First-principles data

A thin (100)-oriented layer of CuCaP₂ (about 10 Å thick, orientation given in the ordered crystal's axes, with yttrium in place of the outermost calcium) was studied in HSE06, where its computed electronic band gap equals 0.00 eV.

PtIrBaS₄O₂ (space group C2, monoclinic) was studied in optB86b-vdW (remark: doubtful: it includes the strain energy of another functional's geometry), where its formation energy equals -0.87 eV per atom.

IrLa₂ (space group P3̄m1, trigonal) was studied in HSE06, where its computed electronic band gap equals 0.00 eV.

Within r2SCAN+SOC, a (101̄0)-oriented RuBe₂ surface (space group P6₃/mmc, hexagonal) (7.5 Å slab) (remark: doubtful: it includes the strain energy of another functional's geometry) is found to have a surface energy of 3.07 J m-2.

Within r2SCAN, the As_Ge defect in Ba₅Ge₂Bi (space group Fmmm, orthorhombic) (1 of 8 replaced) is found to have an electronic density of states near the Fermi level (within about 0.4 eV) of 0.390 states/eV per atom.

Within HSE06, a thin (001)-oriented layer of AlY₃Se₂ (about 13 Å thick, orientation given in the ordered crystal's axes, with lutetium in place of the outermost yttrium) is found to have a work function of 2.84 eV.

Within PBEsol, AlMoTiC (space group P6₃mc, hexagonal) is found to have a cell volume per atom of 13.2 A^3/atom.

Within PET-OMAD-S (machine-learned potential), ordered Mo₀.₅W₀.₅Pt (space group C2/m, monoclinic) is found to have a Voigt–Reuss–Hill shear modulus of 144.1 GPa, a polycrystalline Young's modulus (Hill) of 372.2 GPa, a max. Γ phonon freq. (computed cell) of 217.9 cm-1, an E_mix (ref. MoPt and WPt, both Pmma) of -2.449 meV atom⁻¹, a ν (Hill average) of 0.292 and a speed of sound (longitudinal, polycrystalline) of 5.131 km/s.

Within rev-vdW-DF2, the Ir_W defect in WP₂ (space group C2/m, monoclinic) (1 of 12 replaced) (remark: doubtful: it includes the strain energy of another functional's geometry) is found to have an energy of substitution of 0.83 eV.

A neutral Te vacancy in Zr6IrTe2 (space group P31m) (27-atom cell, from the pure elements) was studied in SevenNet-l3i5 (machine-learned potential), where its defect formation enthalpy ΔHf equals 2.83 eV.

Within PBEsol, KSb₂Se₄ (space group P1̄, triclinic) is found to have a cell parameter a of 6.289 Å, a cell parameter along the b axis of 7.055 Å and a lattice constant c of 9.386 Å.

VCa₂O₃ (space group Immm, orthorhombic) was studied in AM05, where its maximum local spin moment equals 2.353 Bohr magnetons.